## trimethylsiloxy-functionalized α-cristobalite SiO2(101) (2.4 OSiMe3 and 2.4 OH per nm²) with adsorbed SiH2, coverage 0.61 per nm², reacted: SiCH5 (with CH3 from the surface, on Si)
ωB97M-V//r²SCAN+rVV10 results
remark: not checked against measurements; one of several forms of this termination; other products may be lower
reactive adsorption energy E_ads vs. gas-phase adsorbate (more negative = stronger binding): -2.42 eV

## dissociative attachment of a free electron to POF (gas phase, products PO⁻ and F)
B2GP-PLYP-D3(BJ)//ωB97X-D3(BJ) results
remark: not checked against measurements
thermochemical threshold Eth(0 K): 4.46 eV

## wurtzite Zn0.67Mg0.33O with tin substituted on 2.08% of cation sites and a compensating cation-vacancy concentration of 2.08% of cation sites, unstressed, disorder represented by a single Zn30Mg16SnO48 quasirandom cell
GGA-PBEsol results
remark: not checked against measurements; linear only in small strains
open-circuit longitudinal sound velocity along the c axis: 6.04 km s⁻¹

## the gas-phase dissociative electron attachment e⁻ + MoBr(CO) → MoBr⁻ + CO
PBE0-D3(BJ)//ωB97X-D3(BJ) results
remark: not checked against measurements
thermochemical threshold Eth(0 K): 0.28 eV

## polar o-Hf0.5Zr0.5O2 co-doped with cation-site Sc (6.25%) and anion-site F (3.12%), zero stress, single Hf15Zr15Sc2O62F2 SQS, lowest-energy unconstrained switching path found, 32 f.u. reversed
r²SCAN results
remark: not checked against measurements
switching barrier Eb: 54.0 meV per formula unit

## Cu occupying Al sites at a symmetric tilt boundary in CsCl-type NiAl (Σ = 5, boundary plane (310), tilt axis [001]), areal solute density 1.29 atoms/nm²
GGA-PBEsol results
remark: not checked against measurements
minimum E_seg with respect to an equivalent bulk NiAl site (negative if bound): -0.51 eV

## polar orthorhombic (Pca21) Hf0.5Zr0.5O2 with La on 6.25% of the cation sites and Ta on 6.25% of the cation sites, stress-free, one quasi-random Hf14Zr14La2Ta2O64 cell, uniform polarization reversal with oxygen crossing the cation planes, through Pbcm
r²SCAN+rVV10 results
anion switching displacement relative to the cations (mean): 0.712 Å
Z* of an anion averaged over its travel: -2.03 e

## Si/Ce co-doped tetragonal ZrO2 (P42/nmc) with 6.25% Si and 6.25% Ce on the cation sites, unstressed, disorder represented by a single Zr28Si2Ce2O64 quasirandom cell
GGA-PBEsol results
remark: not checked against measurements
smallest of the three pseudocubic lattice parameters: 5.087 Å
middle pseudocubic lattice parameter: 5.115 Å
longest pseudocubic lattice parameter: 5.117 Å

## amorphous InGaZnO4 of low density (4.75 g/cm³), In atom (with a share of the trapped electrons; neighbours O at 2.12, 2.18 and 2.18 Å; nearest metal Zn at 2.49 Å; 4.74 Å from the defect) at interstitial H (charge -1; as a hydroxyl; nearest metals Zn at 2.4 Å, In at 2.7 Å, In at 2.8 Å, Zn at 2.9 Å and In at 2.9 Å)
LAK on r²SCAN geometries results
remark: such values missed their lab check, which had only other elements; a learned potential made the glass; metals trap two of the electrons, and in HSE06 such forms are almost never as stable as charge +1; includes a lasting rearrangement of the glass
QCC C_Q for In-115: -425 MHz
asymmetry parameter η of the electric field gradient tensor: 0.33

## gaseous GaMeI, name: iodo(methyl)gallium
ωB97X-D3(BJ) results
Hirshfeld atomic charge of Ga: 0.31 e
net Hirshfeld charge on the Me ligand: -0.11 e
Hirshfeld atomic charge of I: -0.20 e
spin population (Hirshfeld) of the gallium atom: 0.66
Hirshfeld spin on the Me ligand: 0.19
spin population (Hirshfeld) of the iodine atom: 0.16

## polar o-phase of ZrO2 (Pca2₁), under no external stress
HSE results
remark: not checked against measurements
arithmetic mean of the Voigt and Reuss bulk moduli: 210 GPa
Hill-averaged shear modulus: 110 GPa

## one vanadium atom on an unsupported 1T-SnS2 monolayer with two sulfur vacancies, one on each side, at the closest possible distance
r²SCAN+rVV10 results
remark: not checked against measurements; may not be converged; assumes that the spin changes freely; a lower state that displaces an atom of the sheet isn't counted
penetration barrier through the sheet from the most stable site: 1.55 eV

## cleavage of the Ga–N bond by aqueous Cl⁻ in the Ga(OH)2(H2O)-NHGa(OH)2(H2O) cluster model of GaN, with 3 extra explicit water molecules and 1 M etchant, via a direct route with no adduct, other than the lowest route identified
PBE0-D3(BJ)/SMD//B3LYP-D4 results
remark: this method missed its lab check; the metal has fewer neighbors than in many solids, so may react far more easily than its film; the metal may hold too few waters; ωB97M-V's barriers on metals are below measured ones; forms with a further bridge, which can be much lower, were left out
overall free-energy barrier ΔG‡ (25 °C, largest climb from the reactants or any earlier minimum): 57.3 kJ mol⁻¹

## single gas-phase pair of neutral Xe and Ir atoms, energetically lowest electronic state obtained
scalar-relativistic r²SCAN results
energy of the highest occupied orbital at an internuclear distance of 0.4 Å: -3.81 eV
energy of the highest occupied orbital at an internuclear distance of 0.45 Å: -2.80 eV
energy of the highest occupied orbital at an internuclear distance of 0.5 Å: -2.57 eV
energy of the highest occupied orbital at an internuclear distance of 0.6 Å: -3.15 eV
energy of the highest occupied orbital at an internuclear distance of 0.7 Å: -2.84 eV
energy of the highest occupied orbital at an internuclear distance of 0.8 Å: -1.43 eV

## antipolar Pbca HfO2 (100) slab in vacuum (6 cation layers), planes indexed using lattice constants 10.0, 5.2, 5.0 Å, after adsorption of 1 H2O on each face of the 26 Å² cell
r²SCAN+rVV10 results
remark: this method missed its lab check
specific surface energy (mean of both faces, relative to the crystal and free H2O at 0 K): 1.07 J/m²
E_ads per H2O on the clean slab (negative if exothermic): -2.132 eV

## electron-impact cracking of GeH3(SiH3) gas to GeH3⁺ + SiH3 + 2e⁻
B2GP-PLYP-D3(BJ)//ωB97X-D3(BJ) results
remark: not checked against measurements
thermochemical threshold Eth(0 K): 11.01 eV